Ca2Ir2Ge (Immm)
functional: r2SCAN+rVV10
mass per unit volume: 8.85 g cm⁻³
energy above the convex hull of competing phases: 70 meV atom⁻¹
energy of cohesion: 5.34 eV/atom
electronic DOS g(EF): 0.52 per eV per atom

cerium nickel germanide (CeNiGe) (F-43m)
functional: DFT-r2SCAN
mass per unit volume: 7.59 g cm⁻³
energy of cohesion: 4.85 eV/atom

nickel phosphide (NiP2) (Pnma)
functional: DFT-r2SCAN
mass per unit volume: 4.49 g cm⁻³
energy above the convex hull of competing phases: 62 meV atom⁻¹
energy of cohesion: 4.18 eV/atom
electronic DOS g(EF): 0.05 per eV per atom
lab value: NiP2 (C2/c): density = 4.62 g/cm³

Cs-Li-In-Bi compound Cs2LiInBi2 (Ibam)
functional: r2SCAN+rVV10
mass per unit volume: 5.85 g cm⁻³
energy of cohesion: 2.40 eV/atom

cubic Zr2C (Fd-3m)
functional: DFT-r2SCAN
mass per unit volume: 6.16 g cm⁻³
energy above the convex hull of competing phases: -3 meV atom⁻¹
energy of cohesion: 7.07 eV/atom
electronic DOS g(EF): 0.29 per eV per atom

Li-Mg-In compound Li2Mg2In (R-3m)
functional: DFT-r2SCAN
mass per unit volume: 2.89 g cm⁻³
energy above the convex hull of competing phases: 18 meV atom⁻¹
electronic DOS g(EF): 0.22 per eV per atom

mercury tungsten sulfide (HgW2S4) (P-6m2)
functional: r2SCAN+rVV10
mass per unit volume: 7.28 g cm⁻³
energy above the convex hull of competing phases: 66 meV atom⁻¹
energy of cohesion: 4.98 eV/atom

Ti3Mo (Cmcm)
functional: DFT-r2SCAN
mass per unit volume: 5.99 g cm⁻³
energy above the convex hull of competing phases: 64 meV atom⁻¹
energy of cohesion: 4.92 eV/atom
electronic DOS g(EF): 1.17 per eV per atom

AsHO2 (Pc)
functional: r2SCAN+D4
mass per unit volume: 3.48 g cm⁻³
energy above the convex hull of competing phases: 29 meV atom⁻¹

MoTcCH (P3m1)
functional: DFT-r2SCAN
mass per unit volume: 9.16 g cm⁻³
energy above the convex hull of competing phases: 312 meV atom⁻¹
energy of cohesion: 5.29 eV/atom
electronic DOS g(EF): 0.50 per eV per atom

SrZnSi (P63/mmc)
functional: DFT-r2SCAN
mass per unit volume: 4.21 g cm⁻³
electronic DOS g(EF): 0.18 per eV per atom
lab value: density = 4.13 g/cm³ (Ni2In type, direct density measurement)

MgBeSi (P63/mmc)
functional: DFT-r2SCAN
mass per unit volume: 2.19 g cm⁻³
energy of cohesion: 3.38 eV/atom
electronic DOS g(EF): 0.133 per eV per atom